Task: estimate the hybrid DFT (HSE06) result for the (10-10) surface of Ta2Ni3Ge in P63/mmc (4.2 Å film).
Answer: DOS near EF (about ±0.2 eV) 0.807 states/eV per atom

Q: What does DFT (r2SCAN) give for an In3 N1 P2(100) slab in #44 (7.9 Å thick)?
A: The valence band maximum below the vacuum level is 5.43 eV.

Task: estimate the DFT (r2SCAN) result for the (100) surface of Zr4CoPt in I422 (13.0 Å film).
Answer: DOS near EF (about ±0.2 eV) 1.164 states/eV per atom

Q: What does DFT (r2SCAN) give for the neutral oxygen vacancy (next to 3 Ge and 1 Mg) in Ge3 Mg2 O8 in #186 (supercell size: 26 atoms)?
A: The average outward displacement of the defect's nearest neighbors is -0.034 Å and the greatest distance moved by any host atom is 0.303 Å.